{"formula": "CdGa4Sb4Se", "sg": "R3m", "case": "holes", "xc": "r²SCAN + spin-orbit coupling", "remark": "The undoped crystal's own electrons and holes change the coefficient by 10 μV/K or more up to 10¹⁸ per cm³ at 600 K and up to 10¹⁹ at 900 K, and the second set's often at heavier doping and lower temperature too. Those values, of which some even have their sign reversed, hang on the gap, and on giving electrons and holes the same relaxation time. r2SCAN usually makes a gap too narrow. HSE06 gives these bands a gap of 0.60 eV", "thermopower at 600 K for a doping level of 1e+18 cm⁻³ [μV/K]": 258, "thermopower at 600 K for a doping level of 1e+19 cm⁻³ [μV/K]": 213, "thermopower at 600 K for a doping level of 1e+20 cm⁻³ [μV/K]": 96}